Simulation summary

crystal & functional & specific interface energy γ$_i$ [J/m^2] \\
\hline
SnP$_3$/H-terminated diamond (111) interface & r2SCAN meta-GGA & -0.77 \\
Rh$_3$Te$_2$/Si (110) interface & r2SCAN meta-GGA & -0.69 \\
BeAu/O-terminated diamond (100) interface & r2SCAN meta-GGA & -4.23 \\
Ru on O-terminated diamond(001) & r2SCAN meta-GGA & 0.49 \\
TiAl/3C-SiC (110) interface & r2SCAN meta-GGA & 1.88 \\
VB$_2$/diamond (100) interface & r2SCAN meta-GGA & 4.11 \\
TaIr/diamond (111) interface & r2SCAN meta-GGA & 3.65 \\
Ca$_5$Sb$_3$/SiGe (100) interface & r2SCAN meta-GGA & 0.25 \\
WIr/AlGaAs$_2$ (110) interface & r2SCAN meta-GGA & 1.17 \\
Zr$_2$Ni/AlN (0001) interface & r2SCAN meta-GGA & 1.53 \\
Mo$_2$B/Ge (111) interface & r2SCAN meta-GGA & 1.41 \\
Zr$_2$Si/Si (110) interface, with Mo segregation & r2SCAN meta-GGA & 0.63 \\
TaMoN/H-terminated diamond (100) interface & r2SCAN meta-GGA & 1.68 \\
CaPb$_3$/Ge (110) interface & r2SCAN meta-GGA & 0.34 \\
Mo/ZnO (10$\bar{1}$0) interface & r2SCAN meta-GGA & 1.67 \\
NbGa3 on InAs(001) & r2SCAN meta-GGA & 1.38 \\